First-principles data

PbZn₅La₂ (space group Cmcm, orthorhombic) | DFT (r2SCAN) | E_f: -0.47 eV/atom
Cr3TeBr7 (space group P3m1) | r2SCAN+U+rVV10 | size of the spin moment per chromium atom with spin-orbit interaction included: 3.06 μB | size of the spin moment per tellurium atom with spin-orbit interaction included: 0.32 μB